Within r2SCAN meta-GGA, Ba2TaNb4O9 (P4/mmm) is found to have an ε<sub>2</sub> at 0.5 eV excluding the intraband (Drude) term of 0.96, an ε<sub>2</sub> at 0.75 eV excluding the intraband (Drude) term of 2.8, an ε<sub>2</sub> at 1 eV excluding the intraband (Drude) term of 6.0, an ε<sub>2</sub> at 1.25 eV excluding the intraband (Drude) term of 13, an ε<sub>2</sub> at 1.5 eV excluding the intraband (Drude) term of 13 and an ε<sub>2</sub> at 2 eV excluding the intraband (Drude) term of 8.2. Ba<sub>3</sub>Pd<sub>2</sub>Bi<sub>4</sub> (C2/m, no. 12) was studied in r2SCAN+rVV10, where its ε<sub>2</sub> at 3 eV excluding the intraband (Drude) term equals 10 and its ε<sub>2</sub> at 5 eV excluding the intraband (Drude) term equals 6.8.